Crystal & Symmetry & System & Method & Remark & Result \\
\hline
Ta2ZnC & R-3m & - & PET-MAD-S 1.6 (machine-learned potential) & - & frequency of the lowest Γ-point optical mode (negative values denote imaginary frequencies) 119.8 cm^-1 \\
Zr5Nb3Pd2 & Amm2 & - & GGA-PBEsol & - & density of states within about 0.4 eV of the Fermi energy 1.145 states/eV per atom; highest Γ-point phonon frequency of the simulation cell 227.5 cm^-1 \\
Cd2Si2Bi3Sb & C2 & - & GGA-PBEsol & - & volume per atom 32 Å3/atom \\
Ta8Au & I4/mmm & - & r²SCAN & - & theoretical electronic band gap 0.0 eV \\
BeHg4Se5 & I-4 & +1% biaxial strain in the (001) plane & r²SCAN & - & frequency of the lowest Γ-point optical mode (negative values denote imaginary frequencies) 22.49 cm^-1 \\
Mn2FeCoAl8 & I4/mmm & - & r²SCAN & doubtful & volume per atom 13 Å3/atom \\
Nb2Tl & I4/mmm & - & SevenNet-0 (machine-learned potential) & - & frequency of the lowest Γ-point optical mode (negative values denote imaginary frequencies) 98.66 cm^-1 \\
Pd2Ag2Al & I4/mmm & - & EAM (force field) & doubtful: it relaxed to a cell whose proportions differ from the given one's by over 8% & frequency of the lowest Γ-point optical mode (negative values denote imaginary frequencies) 63.80 cm^-1 \\